HfZrO4 (HZO) (#88), (1 1 0) surface plane, 5.3 Å film; DFT (LDA); electron affinity 2.60 eV
InGaAl2N4 (P3m1), (11-20) surface, 8.1 Å film; HSE06@PBE; electron affinity 3.92 eV
wurtzite zinc selenide, (11-20) surface plane, 6.0 Å film; HSE06@PBE; electron affinity 3.26 eV; vs experiment: ZnSe (F-43m): electron affinity 4.09 eV (300 K)
HfZrS2Se2 (#8), 2D sheet, 1 layer; DFT (r2SCAN) (remark: doubtful); electron affinity 5.08 eV